First-principles data

At the r2SCAN level, an H atom (neighbours Zn at 1.73 Å (which has 4 O); nearest O at 2.24 and 2.44 Å) with the most spin in its sphere at interstitial H (charge 0; as H on metal; nearest metals Zn at 1.7 Å, In at 2.6 Å, In at 2.7 Å, Zn at 3.0 Å and Ga at 3.0 Å) in amorphous indium gallium zinc oxide with an atomic ratio of In:Ga:Zn = 3:1:2 (remark: a learned potential made the glass; the structure isn't a minimum in HSE06; this form is never the stable one in HSE06) shows a s-orbital spin population in the atom's PAW sphere of 0.260 electrons.
At the a mean-field microkinetic model on rev-vdW-DF2 (worse than guessing on published processes) level, thermal ALD of CuAl2 on Al-terminated θ-CuAl2(001) from [Cu(Me-amd)]2, then Al(C2H5)3 (doses: 10 Pa for 2 s then 100 Pa for 10 s, with 5 s purges, Me-amd: N,N'-dimethylacetamidinate) (remark: this model missed its lab check; growth from the precursor alone may be false; the precursor already loosens a ligand as it lands; the model has no sink for the precursor's carbon, so any that stays limits growth; saturation is unsure, as dense layers rebuild the surface; no growth of CuAl2, with solid AlN favoured; that may be false, as this functional puts deposition too far uphill; the co-reactant alone keeps depositing its own metal; not yet steady) shows a net Al gain per ALD cycle at a substrate temperature of 400 °C of 0.014 atoms/nm² and a net Cu gain per ALD cycle at a substrate temperature of 400 °C of 0.00 atoms/nm².
At the rev-vdW-DF2 level, CH2CO* on Rh(111) shows an adsorption zero-point energy difference, adsorbed minus free state of 0.07 eV, a q_ads (Bader) of -0.43 e, a ΔΦ_ads at an area of 1.01 nm² per adsorbate of -0.14 eV and a top harmonic vibrational frequency of the adsorbed species of 3058 cm^-1.
According to r2SCAN+rVV10, the band of the rock of CH3 bonded to three Ru (mixed with the antisymmetric C-H stretch of CH3 bonded to three Ru; the higher in wavenumber of 2 such; one mode per cell) at the reacting site before the step Me* + H* → CH4 (earlier: CH4 dissociates at a bond to H) on clean Ru(0001) (1.0 nm² supercell) (remark: such values missed their lab check in r2SCAN+rVV10) has a ν̃_harm of 534 cm^-1 and a harmonic wavenumber after deuteration (H → D) of 405 cm^-1.
According to r2SCAN on HSE06 geometries, a native C interstitial (C(i)) in zinc-blende silicon carbide (3C phase, 0 charge state, spin-1 state, near-D2d geometry) has a summed spin population Σρ(C) of 1.66 electrons and a summed spin population Σρ(Si) of 0.34 electrons.
At the LAK + Landauer transport level, the junction with 4 monolayers of bcc W(110) between two fcc Cu(111) electrodes (lowest layer named first, shared in-plane supercell holding 9:7:9 surface cells, peak strain 1.7%, angle between close-packed rows across the lower interface 7°, across the upper 7°, metal on the two sides in twinned orientations) (remark: the same calculation in r2SCAN missed its lab check on sharp joins of pure metals; an idealized interface) shows a Sharvin-corrected specific resistance of 2.83 fΩ m², a mean electron reflection probability of 75.9 % and a conductance per area from the Landauer formula of 0.2681 ×10¹⁵ S/m².
According to HSE06-D3(BJ)//r2SCAN+rVV10, the reaction [C4H9S]* + MoCl5 → Cl* + [C4H9S]MoCl4 at a full inhibitor layer of butanethiol (bound by BuSH + OH* → C4H9S* + H2O; 5.6 per nm²), less one molecule per cell, on Cu2O(100) with 5.6 bridging OH/nm² (model of native copper oxide) (1.43 nm² surface unit cell) (remark: not checked against measurements; from a constrained structure, not a true saddle; the products lie above the transition state) has an apparent activation energy relative to the separated reactants of -0.27 eV.
At the transition-state theory on r2SCAN+rVV10 (no better than guessing on published processes) level, the initial uptake of bis(cyclopentadienyl)dihydridomolybdenum after the inhibitor acetylacetone (enol) (100 Pa; a full layer wherever it stays) on bare Mo(110) surface relative to amorphous SiO2 with 4.1 OH nm⁻² (at 10 Pa precursor) (remark: this method missed its lab check on sticking probabilities; first steps on ideal surfaces, not a film's selectivity; one patch of a glass that a learned potential made; the slab has a lower form; this approach missed its lab check on selectivity; uptake on Mo(110) may be too high; uptake on SiO2 may be too high) shows an orders of magnitude by which uptake on Mo(110) is faster than on SiO2 at 350 °C of -23.2.
According to PBEsol on r2SCAN geometries, an Tl atom inserted into amorphous SiO2 (in charge state +1, mean value across supercells) (remark: the same calculation in r2SCAN missed its lab check; a learned potential made the glass) has an overall barrier to travel 10 Å from the most stable position of 0.84 eV.
At the HISS level, V_O with 2 added F near the a-SiO2/a-InGaZnO4 interface (depth in a-InGaZnO4 = 3.3 Å, relative to interface 1) (remark: one site in one model; includes a wider rearrangement of the stack; a lower structure may be missing; not checked against measurements) shows a passivation energy with respect to molecular F2 for EF at midgap of amorphous InGaZnO4 (exothermic < 0) of -4.71 eV and a passivation reaction energy (negative if exothermic) from 2 HF, releasing H2, Fermi level at mid-gap of amorphous InGaZnO4 of 1.37 eV.
According to RPBE, Pd at the Σ3 (112)[1-10] symmetric tilt grain boundary in fcc Cu (one solute atom per 0.63 nm²) (remark: only its sign in r2SCAN was checked against measurements) has a Rice-Wang change in work of separation per solute atom, solute at its most stable site on either fracture surface (negative if embrittling) of 0.01 eV.
According to DD-PBE0, one added water molecule (whole or as two hydroxyls) in amorphous In-Ga oxide (In:Ga = 3:1) (at a site beside a void where it rests at charge 0 as two hydroxyls, with O bonded to In at 2.17 Å, In at 2.21 Å, In at 2.23 Å, and O bonded to Ga at 1.86 Å, Ga at 2.17 Å) (remark: a learned potential made the glass; not checked against measurements, and a related check on crystals missed; one site in one model) has a relative energy of the two-OH form (intact molecule taken as zero) of -0.17 eV.
According to detailed balance with unit sticking on r2SCAN+rVV10//rev-vdW-DF2, CH3CH2CH3 adsorbed on Ru/Si-terminated CsCl-type RuSi(110) (remark: the same calculation in rev-vdW-DF2 missed its lab check on binding energies) has a log10 k_des(200 °C) in s⁻¹ of 11.0, a log10 k_des(300 °C) in s⁻¹ of 11.7 and a log10 k_des(400 °C) in s⁻¹ of 12.1.
At the r2SCAN (VASP) level, silicon replacing aluminum at the intrinsic stacking fault on the (111) plane in aluminium phosphide (space group F-43m) (charge q = +1, vs. the same site in the bulk on the polar fault's lower-energy side) (remark: not checked against measurements; uncertain by about 0.005 eV from the potential step across the fault) shows an E_seg (hexagonal stacking, 0.4 Å from the fault midplane toward the cation face) of 0.056 eV, an E_site (hexagonal stacking, 2.8 Å from the fault midplane toward the anion face) of 0.082 eV, a segregation energy in a cubic-stacked layer 3.6 Å from the fault centre towards the cation face of 0.010 eV, a site energy E_site in cubic (ABC) stacking at a distance of 5.9 Å from the central plane of the fault in the anion-face direction of 0.070 eV and a segregation energy in a cubic-stacked layer 9.9 Å from the fault centre towards the cation face of 0.000 eV.
According to rev-vdW-DF2, the reaction Mo(N(CH3)2)* → Mo(CH3NCH2)* + H* on Mo/N-terminated β-Mo2N(001) (remark: the barrier may be too low, as DFT didn't follow the whole path) has a C–H distance in the transition state, breaking bond of 1.57 Å, an imaginary frequency of the transition state (magnitude, rigid slab) of 834 cm^-1, a transition-state net Bader charge of the adsorbate of 0.04 e and a ΔZPE‡ (forward) of -0.18 eV.
At the HSE06 on r2SCAN geometries level, a Ga atom (bonded to 4 O; 2.43 Å from the defect) at interstitial H (charge -1; as H on metal; nearest metals Zn at 1.6 Å, In at 2.1 Å, Ga at 2.4 Å, Ga at 3.1 Å and Ga at 3.2 Å) in amorphous indium gallium zinc oxide with an atomic ratio of In:Ga:Zn = 1:3:2 (remark: such values missed their lab check; a learned potential made the glass; usually not the lowest form at this charge; includes a lasting rearrangement of the glass) shows a ⁷¹Ga quadrupolar coupling constant C_Q of -11.9 MHz.